First-principles data

At the r2SCAN+rVV10 level, non-crystalline HfSiLaOx (Hf:Si:La = 52:32:16) (remark: a learned potential made the glass; this method failed its lab check; its conductivities tend to be low) shows an Allen–Feldman κ at 100 K of 0.337 W m⁻¹ K⁻¹, an Allen–Feldman κ at 150 K of 0.455 W m⁻¹ K⁻¹, an Allen–Feldman κ at 200 K of 0.542 W m⁻¹ K⁻¹, an Allen–Feldman κ at 250 K of 0.605 W m⁻¹ K⁻¹, an Allen–Feldman κ at 400 K of 0.711 W m⁻¹ K⁻¹ and an Allen–Feldman κ at 500 K of 0.746 W m⁻¹ K⁻¹.
According to r2SCAN+rVV10, non-crystalline indium gallium zinc oxide (In0.61Ga0.32Zn0.07O1.465) (remark: a learned potential made the glass; this method failed its lab check; its conductivities tend to be low) has an Allen–Feldman κ at 600 K of 0.874 W m⁻¹ K⁻¹.
At the r2SCAN+rVV10 level, non-crystalline Hf-La-Zr-Al-O-N (cation ratio Hf:La:Zr:Al = 49:21:17:13, N/(N+O) = 0.06) (remark: a learned potential made the glass; this method failed its lab check; its conductivities tend to be low) shows an Allen–Feldman κ at 600 K of 0.904 W m⁻¹ K⁻¹.
At the r2SCAN+rVV10 level, non-crystalline AlTiOx (Al:Ti = 50:50) (remark: a learned potential made the glass; this method failed its lab check; its conductivities tend to be low) shows an Allen–Feldman κ at 100 K of 0.527 W m⁻¹ K⁻¹, an Allen–Feldman κ at 150 K of 0.826 W m⁻¹ K⁻¹, an Allen–Feldman κ at 200 K of 1.05 W m⁻¹ K⁻¹, an Allen–Feldman κ at 250 K of 1.22 W m⁻¹ K⁻¹, an Allen–Feldman κ at 400 K of 1.50 W m⁻¹ K⁻¹ and an Allen–Feldman κ at 500 K of 1.59 W m⁻¹ K⁻¹.
At the r2SCAN+rVV10 level, non-crystalline SnZnAlOx (Sn:Zn:Al = 50:34:16) (remark: a learned potential made the glass; this method failed its lab check; its conductivities tend to be low) shows an Allen–Feldman κ at 100 K of 0.426 W m⁻¹ K⁻¹, an Allen–Feldman κ at 150 K of 0.572 W m⁻¹ K⁻¹, an Allen–Feldman κ at 200 K of 0.675 W m⁻¹ K⁻¹, an Allen–Feldman κ at 250 K of 0.749 W m⁻¹ K⁻¹, an Allen–Feldman κ at 400 K of 0.864 W m⁻¹ K⁻¹ and an Allen–Feldman κ at 500 K of 0.899 W m⁻¹ K⁻¹.
At the r2SCAN+rVV10 level, non-crystalline zirconium titanium hafnium oxide (Ti/(Zr+Ti+Hf) = 0.21, Hf/(Zr+Ti+Hf) = 0.12) (remark: a learned potential made the glass; this method failed its lab check; its conductivities tend to be low) shows an Allen–Feldman κ at 600 K of 1.21 W m⁻¹ K⁻¹.
According to r2SCAN+rVV10, non-crystalline tin germanium oxide (Sn0.77Ge0.23O2) (remark: a learned potential made the glass; this method failed its lab check; its conductivities tend to be low) has an Allen–Feldman κ at 100 K of 0.410 W m⁻¹ K⁻¹, an Allen–Feldman κ at 150 K of 0.546 W m⁻¹ K⁻¹, an Allen–Feldman κ at 200 K of 0.639 W m⁻¹ K⁻¹, an Allen–Feldman κ at 250 K of 0.705 W m⁻¹ K⁻¹, an Allen–Feldman κ at 400 K of 0.810 W m⁻¹ K⁻¹ and an Allen–Feldman κ at 500 K of 0.842 W m⁻¹ K⁻¹.
According to r2SCAN+rVV10, non-crystalline SiTiAlOx (Si:Ti:Al = 88:7:5) (remark: a learned potential made the glass; this method failed its lab check; its conductivities tend to be low) has an Allen–Feldman κ at 100 K of 0.467 W m⁻¹ K⁻¹, an Allen–Feldman κ at 150 K of 0.647 W m⁻¹ K⁻¹, an Allen–Feldman κ at 200 K of 0.771 W m⁻¹ K⁻¹, an Allen–Feldman κ at 250 K of 0.860 W m⁻¹ K⁻¹, an Allen–Feldman κ at 400 K of 1.02 W m⁻¹ K⁻¹ and an Allen–Feldman κ at 500 K of 1.08 W m⁻¹ K⁻¹.
At the r2SCAN+rVV10 level, non-crystalline SiLiYOx (Si:Li:Y = 55:33:12) (remark: a learned potential made the glass; this method failed its lab check; its conductivities tend to be low) shows an Allen–Feldman κ at 600 K of 1.04 W m⁻¹ K⁻¹.
According to r2SCAN+rVV10, amorphous Hf48Al28Si24 oxide (remark: a learned potential made the glass; this method failed its lab check; its conductivities tend to be low) has an Allen–Feldman κ at 100 K of 0.345 W m⁻¹ K⁻¹, an Allen–Feldman κ at 150 K of 0.496 W m⁻¹ K⁻¹, an Allen–Feldman κ at 200 K of 0.613 W m⁻¹ K⁻¹, an Allen–Feldman κ at 250 K of 0.700 W m⁻¹ K⁻¹, an Allen–Feldman κ at 400 K of 0.850 W m⁻¹ K⁻¹ and an Allen–Feldman κ at 500 K of 0.900 W m⁻¹ K⁻¹.
According to r2SCAN+rVV10, amorphous Sn71W16Zn13 oxide (remark: a learned potential made the glass; this method failed its lab check; its conductivities tend to be low) has an Allen–Feldman κ at 600 K of 0.817 W m⁻¹ K⁻¹.
At the r2SCAN+rVV10 level, non-crystalline silicon germanium zirconium oxide (Ge/(Si+Ge+Zr) = 0.3, Zr/(Si+Ge+Zr) = 0.12) (remark: a learned potential made the glass; the cells have voids; this method failed its lab check; its conductivities tend to be low) shows an Allen–Feldman κ at 600 K of 0.789 W m⁻¹ K⁻¹.
At the r2SCAN+rVV10 level, non-crystalline As–Te (49 at.% As and 51 at.% Te) (remark: a learned potential made the glass; this method failed its lab check; its conductivities tend to be low) shows an Allen–Feldman κ at 600 K of 0.138 W m⁻¹ K⁻¹.
At the r2SCAN+rVV10 level, non-crystalline SnGaAlOx (Sn:Ga:Al = 55:29:16) (remark: a learned potential made the glass; this method failed its lab check; its conductivities tend to be low) shows an Allen–Feldman κ at 600 K of 0.966 W m⁻¹ K⁻¹.
At the r2SCAN+rVV10 level, non-crystalline Sb–Te–Se (57 at.% Sb, 28 at.% Te and 15 at.% Se) (remark: a learned potential made the glass; this method failed its lab check; its conductivities tend to be low) shows an Allen–Feldman κ at 600 K of 0.165 W m⁻¹ K⁻¹.
According to r2SCAN+rVV10, amorphous Ge40S60 (remark: a learned potential made the glass; this method failed its lab check; its conductivities tend to be low) has an Allen–Feldman κ at 100 K of 0.192 W m⁻¹ K⁻¹, an Allen–Feldman κ at 150 K of 0.216 W m⁻¹ K⁻¹, an Allen–Feldman κ at 200 K of 0.230 W m⁻¹ K⁻¹, an Allen–Feldman κ at 250 K of 0.237 W m⁻¹ K⁻¹, an Allen–Feldman κ at 400 K of 0.247 W m⁻¹ K⁻¹ and an Allen–Feldman κ at 500 K of 0.250 W m⁻¹ K⁻¹.
At the r2SCAN+rVV10 level, non-crystalline Ge–Si–Te–Se (23 at.% Ge, 5 at.% Si, 62 at.% Te and 10 at.% Se) (remark: a learned potential made the glass; this method failed its lab check; its conductivities tend to be low) shows an Allen–Feldman κ at 100 K of 0.114 W m⁻¹ K⁻¹, an Allen–Feldman κ at 150 K of 0.118 W m⁻¹ K⁻¹, an Allen–Feldman κ at 200 K of 0.120 W m⁻¹ K⁻¹, an Allen–Feldman κ at 250 K of 0.120 W m⁻¹ K⁻¹, an Allen–Feldman κ at 400 K of 0.121 W m⁻¹ K⁻¹ and an Allen–Feldman κ at 500 K of 0.121 W m⁻¹ K⁻¹.
At the r2SCAN+rVV10 level, amorphous Al70Nb24La6 oxide (remark: a learned potential made the glass; this method failed its lab check; its conductivities tend to be low) shows an Allen–Feldman κ at 100 K of 0.440 W m⁻¹ K⁻¹, an Allen–Feldman κ at 150 K of 0.662 W m⁻¹ K⁻¹, an Allen–Feldman κ at 200 K of 0.830 W m⁻¹ K⁻¹, an Allen–Feldman κ at 250 K of 0.955 W m⁻¹ K⁻¹, an Allen–Feldman κ at 400 K of 1.17 W m⁻¹ K⁻¹ and an Allen–Feldman κ at 500 K of 1.24 W m⁻¹ K⁻¹.
According to r2SCAN+rVV10, non-crystalline Ge–As–Sb–Te (41 at.% Ge, 20 at.% As, 8 at.% Sb and 31 at.% Te) (remark: a learned potential made the glass; this method failed its lab check; its conductivities tend to be low) has an Allen–Feldman κ at 600 K of 0.174 W m⁻¹ K⁻¹.
According to r2SCAN+rVV10, amorphous Sb30Se70 (remark: a learned potential made the glass; this method failed its lab check; its conductivities tend to be low) has an Allen–Feldman κ at 600 K of 0.158 W m⁻¹ K⁻¹.
According to r2SCAN+rVV10, amorphous Ge49Sb12Se39 (remark: a learned potential made the glass; this method failed its lab check; its conductivities tend to be low) has an Allen–Feldman κ at 600 K of 0.206 W m⁻¹ K⁻¹.
According to r2SCAN+rVV10, non-crystalline SiCaOx (Si:Ca = 77:23) (remark: a learned potential made the glass; this method failed its lab check; its conductivities tend to be low) has an Allen–Feldman κ at 100 K of 0.441 W m⁻¹ K⁻¹, an Allen–Feldman κ at 150 K of 0.605 W m⁻¹ K⁻¹, an Allen–Feldman κ at 200 K of 0.717 W m⁻¹ K⁻¹, an Allen–Feldman κ at 250 K of 0.796 W m⁻¹ K⁻¹, an Allen–Feldman κ at 400 K of 0.937 W m⁻¹ K⁻¹ and an Allen–Feldman κ at 500 K of 0.988 W m⁻¹ K⁻¹.
At the r2SCAN+rVV10 level, non-crystalline tin gallium indium oxide (Sn0.46Ga0.34In0.2O1.73) (remark: a learned potential made the glass; this method failed its lab check; its conductivities tend to be low) shows an Allen–Feldman κ at 100 K of 0.438 W m⁻¹ K⁻¹, an Allen–Feldman κ at 150 K of 0.587 W m⁻¹ K⁻¹, an Allen–Feldman κ at 200 K of 0.692 W m⁻¹ K⁻¹, an Allen–Feldman κ at 250 K of 0.765 W m⁻¹ K⁻¹, an Allen–Feldman κ at 400 K of 0.882 W m⁻¹ K⁻¹ and an Allen–Feldman κ at 500 K of 0.917 W m⁻¹ K⁻¹.
According to r2SCAN+rVV10, amorphous Hf50Si29La21 oxide (remark: a learned potential made the glass; this method failed its lab check; its conductivities tend to be low) has an Allen–Feldman κ at 100 K of 0.350 W m⁻¹ K⁻¹, an Allen–Feldman κ at 150 K of 0.470 W m⁻¹ K⁻¹, an Allen–Feldman κ at 200 K of 0.558 W m⁻¹ K⁻¹, an Allen–Feldman κ at 250 K of 0.622 W m⁻¹ K⁻¹, an Allen–Feldman κ at 400 K of 0.727 W m⁻¹ K⁻¹ and an Allen–Feldman κ at 500 K of 0.761 W m⁻¹ K⁻¹.
According to r2SCAN+rVV10, non-crystalline ZrBiNbOx (Zr:Bi:Nb = 50:39:11) (remark: a learned potential made the glass; this method failed its lab check; its conductivities tend to be low) has an Allen–Feldman κ at 600 K of 0.835 W m⁻¹ K⁻¹.
According to r2SCAN+rVV10, non-crystalline TaTiOx (Ta:Ti = 61:39) (remark: a learned potential made the glass; this method failed its lab check; its conductivities tend to be low) has an Allen–Feldman κ at 100 K of 0.384 W m⁻¹ K⁻¹, an Allen–Feldman κ at 150 K of 0.534 W m⁻¹ K⁻¹, an Allen–Feldman κ at 200 K of 0.643 W m⁻¹ K⁻¹, an Allen–Feldman κ at 250 K of 0.724 W m⁻¹ K⁻¹, an Allen–Feldman κ at 400 K of 0.862 W m⁻¹ K⁻¹ and an Allen–Feldman κ at 500 K of 0.908 W m⁻¹ K⁻¹.
According to r2SCAN+rVV10, non-crystalline InHfZnSnOx (In:Hf:Zn:Sn = 50:24:14:12) (remark: a learned potential made the glass; this method failed its lab check; its conductivities tend to be low) has an Allen–Feldman κ at 100 K of 0.437 W m⁻¹ K⁻¹, an Allen–Feldman κ at 150 K of 0.576 W m⁻¹ K⁻¹, an Allen–Feldman κ at 200 K of 0.675 W m⁻¹ K⁻¹, an Allen–Feldman κ at 250 K of 0.744 W m⁻¹ K⁻¹, an Allen–Feldman κ at 400 K of 0.851 W m⁻¹ K⁻¹ and an Allen–Feldman κ at 500 K of 0.883 W m⁻¹ K⁻¹.
At the r2SCAN+rVV10 level, non-crystalline Sn-Zn-O (cation ratio Sn:Zn = 79:21) (remark: a learned potential made the glass; this method failed its lab check; its conductivities tend to be low) shows an Allen–Feldman κ at 100 K of 0.432 W m⁻¹ K⁻¹, an Allen–Feldman κ at 150 K of 0.575 W m⁻¹ K⁻¹, an Allen–Feldman κ at 200 K of 0.675 W m⁻¹ K⁻¹, an Allen–Feldman κ at 250 K of 0.745 W m⁻¹ K⁻¹, an Allen–Feldman κ at 400 K of 0.855 W m⁻¹ K⁻¹ and an Allen–Feldman κ at 500 K of 0.888 W m⁻¹ K⁻¹.
At the r2SCAN+rVV10 level, non-crystalline Sb–Te–S (21 at.% Sb, 18 at.% Te and 61 at.% S) (remark: a learned potential made the glass; this method failed its lab check; its conductivities tend to be low) shows an Allen–Feldman κ at 100 K of 0.147 W m⁻¹ K⁻¹, an Allen–Feldman κ at 150 K of 0.159 W m⁻¹ K⁻¹, an Allen–Feldman κ at 200 K of 0.165 W m⁻¹ K⁻¹, an Allen–Feldman κ at 250 K of 0.169 W m⁻¹ K⁻¹, an Allen–Feldman κ at 400 K of 0.173 W m⁻¹ K⁻¹ and an Allen–Feldman κ at 500 K of 0.174 W m⁻¹ K⁻¹.
At the r2SCAN+rVV10 level, non-crystalline B0.197C0.803:H (24 at.% H, ρ = 2.814 g/cm³) (remark: a learned potential made the glass; the glass is under strong stress; this method failed its lab check; its conductivities tend to be low) shows an Allen–Feldman κ at 600 K of 2.99 W m⁻¹ K⁻¹.
At the r2SCAN+rVV10 level, amorphous Si66Ca34 oxynitride with 26% N (remark: a learned potential made the glass; this method failed its lab check; its conductivities tend to be low) shows an Allen–Feldman κ at 600 K of 1.07 W m⁻¹ K⁻¹.
According to r2SCAN+rVV10, non-crystalline Ge–Sb–Te–Se (21 at.% Ge, 10 at.% Sb, 9 at.% Te and 60 at.% Se) (remark: a learned potential made the glass; this method failed its lab check; its conductivities tend to be low) has an Allen–Feldman κ at 600 K of 0.136 W m⁻¹ K⁻¹.